Hf4Pd2AgAu5 in I4mm, I4mm order with 50% unlike pairs by r2SCAN -> volume 17.8 Å³ per atom
Pb4ZnSe4Te in I4mm, No. 107 by GFN1-xTB (tight binding) -> volume 26.4 Å³ per atom
InAsO4 in C2221, No. 20 by LDA -> volume 13.6 Å³ per atom
HgSn2Pb2S5 in Cm, No. 8, (001) in-plane biaxial strain of +1.5% by r2SCAN -> volume 26.3 Å³ per atom